DFT results

Within r²SCAN, against HSE06's band edges, interstitial Li (Liᵢ) in wurtzite-stannite Cu₂MgSiS₄ is found to have a donor ionization energy of 0.56 eV, an acceptor level above the VBM of 2.50 eV and an ionisation energy of the defect's deepest level with respect to the closer band edge of 0.56 eV.
Interstitial Cu (Cuᵢ) in Lu₃Ga₅O₁₂ [Ia-3d] was studied in r²SCAN, against HSE06's band edges, where its donor ionization energy equals 0.35 eV, its ionisation energy of the defect's deepest level with respect to the closer band edge equals 1.83 eV and its acceptor level above the VBM equals 4.86 eV.
Interstitial H in Ga4TiO8 [C2/m] was studied in r²SCAN, against HSE06's band edges, where its donor ionization energy equals 0.78 eV, its ionisation energy of the defect's deepest level with respect to the closer band edge equals 0.78 eV and its ΔE_form(H_i, q = +1, EF = E_VBM) for a H₂ gas reservoir equals -2.52 eV.
Within r²SCAN, against HSE06's band edges, interstitial F (Fᵢ) in ordered Ga₀.₅Al₀.₅As₀.₅P₀.₅ [R3m] is found to have a donor ionization energy of 1.88 eV, an acceptor level above the VBM of 0.22 eV and an ionisation energy of the defect's deepest level with respect to the closer band edge of 0.22 eV.
Within r²SCAN, against HSE06's band edges, S at the N position (S_{N}) in sinoite (Si₂ON₂) is found to have a donor ionization energy of 1.96 eV, an acceptor level above the VBM of 4.65 eV and an ionisation energy of the defect's deepest level with respect to the closer band edge of 1.96 eV.
Interstitial Li in orthorhombic LaGaO3 [Pnma] was studied in r²SCAN, against HSE06's band edges, where its donor ionization energy equals 0.17 eV and its ionisation energy of the defect's deepest level with respect to the closer band edge equals 0.17 eV.
Zn at the Si position (Zn_{Si}) in Ag₂SiSe₃ [Cmc2₁] was studied in r²SCAN+rVV10, against HSE06's band edges, where its donor ionization energy equals 1.18 eV, its acceptor level above the VBM equals 0.42 eV, its ionisation energy of the defect's deepest level with respect to the closer band edge equals 0.42 eV, its defect emission peak energy equals 0.00 eV and its classical capture barrier equals 0.10 eV.
Interstitial Na (Naᵢ) in β-Ba₂TiO₄ was studied in r²SCAN, against HSE06's band edges, where its donor ionization energy equals 1.03 eV and its ionisation energy of the defect's deepest level with respect to the closer band edge equals 1.03 eV.
Ca at the Sb position (Ca_{Sb}) in ordered Sb₂Se₂.₆₂₅S₀.₃₇₅ [P-1] was studied in r²SCAN+rVV10, against HSE06's band edges, where its donor ionization energy equals 1.19 eV, its acceptor level above the VBM equals 0.28 eV and its ionisation energy of the defect's deepest level with respect to the closer band edge equals 0.28 eV.
Within r²SCAN, against HSE06's band edges, Sb at the Sn position (Sb_{Sn}) in SnNbO₄ [Cm] is found to have a donor ionization energy of 0.42 eV, an acceptor level above the VBM of 1.47 eV and an ionisation energy of the defect's deepest level with respect to the closer band edge of 0.42 eV.
La on Ti's site in Ruddlesden-Popper Sr2TiO4 [I4/mmm] was studied in r²SCAN, against HSE06's band edges, where its donor ionization energy equals 2.05 eV, its acceptor level above the VBM equals 1.47 eV and its ionisation energy of the defect's deepest level with respect to the closer band edge equals 1.47 eV.
Interstitial K (Kᵢ) in BeGeSb₂ [I-42d] was studied in a hydrogen-like model (on r²SCAN+rVV10's band mass) (remark: a hydrogen-like estimate), where its donor ionization energy equals 0.02 eV and its ionisation energy of the defect's deepest level with respect to the closer band edge equals 0.02 eV.
Within r²SCAN+rVV10, against HSE06's band edges, interstitial P (Pᵢ) in Bi₃AsTe₆ [R3m] is found to have a donor ionization energy of 0.10 eV.
Within r²SCAN, against HSE06's band edges, interstitial Ca (Caᵢ) in γ-Mg₂GeO₄ is found to have a donor ionization energy of 1.98 eV and an ionisation energy of the defect's deepest level with respect to the closer band edge of 2.07 eV.
Interstitial Cu in InTa7O19 [P-6c2] was studied in r²SCAN, against HSE06's band edges, where its donor ionization energy equals 0.78 eV, its ionisation energy of the defect's deepest level with respect to the closer band edge equals 1.18 eV and its acceptor level above the VBM equals 3.34 eV.
Bi on Se's site in MgZn3Se4 [P-43m] was studied in r²SCAN, against HSE06's band edges, where its donor ionization energy equals 1.79 eV, its acceptor level above the VBM equals 1.57 eV and its ionisation energy of the defect's deepest level with respect to the closer band edge equals 1.07 eV.
Interstitial Li (Liᵢ) in pyrochlore Sc₂Ge₂O₇ was studied in r²SCAN, against HSE06's band edges, where its donor ionization energy equals 0.91 eV and its ionisation energy of the defect's deepest level with respect to the closer band edge equals 0.91 eV.
Interstitial Co in monoclinic HfO2 [P21/c] was studied in r²SCAN, against HSE06's band edges, where its donor ionization energy equals 1.50 eV, its acceptor level above the VBM equals 4.57 eV and its ionisation energy of the defect's deepest level with respect to the closer band edge equals 2.72 eV.
Vanadium at the In position in Cu₂ZnIn₂S₅ [Cm] was studied in r²SCAN, against HSE06's band edges, where its donor ionization energy equals 0.86 eV, its ionisation energy of the defect's deepest level with respect to the closer band edge equals 0.30 eV, its defect emission peak energy equals 0.74 eV and its classical capture barrier equals 1.10 eV.
Interstitial Ag (Agᵢ) in Sr₃Ga₄O₉ [P-1] was studied in r²SCAN, against HSE06's band edges, where its donor ionization energy equals 0.64 eV, its ionisation energy of the defect's deepest level with respect to the closer band edge equals 0.64 eV and its acceptor level above the VBM equals 3.99 eV.
In at the Mg position (In_{Mg}) in MgHg₂S₃ [Imm2] was studied in a hydrogen-like model (on r²SCAN+rVV10's band mass) (remark: a hydrogen-like estimate), where its donor ionization energy equals 0.01 eV and its ionisation energy of the defect's deepest level with respect to the closer band edge equals 0.01 eV.
Within r²SCAN, against HSE06's band edges, interstitial Br (Brᵢ) in CaGeO₃ perovskite [Pnma] is found to have a donor ionization energy of 0.51 eV, an acceptor level above the VBM of 3.37 eV and an ionisation energy of the defect's deepest level with respect to the closer band edge of 1.50 eV.
Within r²SCAN+rVV10, against HSE06's band edges, Br on Se's site in SiSeS [P21/c] is found to have a donor ionization energy of 1.57 eV, an acceptor level above the VBM of 2.12 eV and an ionisation energy of the defect's deepest level with respect to the closer band edge of 1.57 eV.
Within a hydrogen-like model (on r²SCAN's band mass), interstitial Ca in ZnIn4P4S [R3m] (remark: a hydrogen-like estimate) is found to have a donor ionization energy of 0.01 eV and an ionisation energy of the defect's deepest level with respect to the closer band edge of 0.04 eV.
Cu at the Zn position (Cu_{Zn}) in Mg₈ZnN₆ [P6₃/mcm] was studied in r²SCAN, against HSE06's band edges, where its donor ionization energy equals 1.65 eV, its acceptor level above the VBM equals 2.08 eV and its ionisation energy of the defect's deepest level with respect to the closer band edge equals 0.53 eV.
Within r²SCAN, against HSE06's band edges, interstitial Na (Naᵢ) in Bi₃Ga₅O₁₂ [Ia-3d] is found to have a donor ionization energy of 0.97 eV, an acceptor level above the VBM of 3.45 eV and an ionisation energy of the defect's deepest level with respect to the closer band edge of 0.97 eV.
Within r²SCAN, against HSE06's band edges, interstitial Fe (Feᵢ) in Al₂Si₂O₇ [C2/c] is found to have a donor ionization energy of 1.29 eV, an acceptor level above the VBM of 5.89 eV and an ionisation energy of the defect's deepest level with respect to the closer band edge of 3.44 eV.
Within a hydrogen-like model (on r²SCAN's band mass), interstitial Au in MgSiAsP [I212121] (remark: a hydrogen-like estimate) is found to have a donor ionization energy of 0.04 eV and an ionisation energy of the defect's deepest level with respect to the closer band edge of 0.04 eV.
Within r²SCAN+rVV10, against HSE06's band edges, Sn at the Te position (Sn_{Te}) in ZnTe [P6₄22] is found to have a donor ionization energy of 1.00 eV, an acceptor level above the VBM of 0.61 eV and an ionisation energy of the defect's deepest level with respect to the closer band edge of 0.61 eV.
Within r²SCAN, against HSE06's band edges, Hf at the Mg position (Hf_{Mg}) in β-MgMoO₄ [C2/m] is found to have a donor ionization energy of 1.08 eV and an acceptor level above the VBM of 4.76 eV.
Interstitial Mg (Mgᵢ) in kyanite (Al₂SiO₅) [P-1] was studied in r²SCAN, against HSE06's band edges, where its donor ionization energy equals 2.19 eV and its ionisation energy of the defect's deepest level with respect to the closer band edge equals 2.19 eV.
Within r²SCAN, against HSE06's band edges, Sr on Y's site in Gd2S3-type Y2O3 [Pnma] is found to have a donor ionization energy of 3.53 eV, an acceptor level above the VBM of 0.75 eV and an ionisation energy of the defect's deepest level with respect to the closer band edge of 0.75 eV.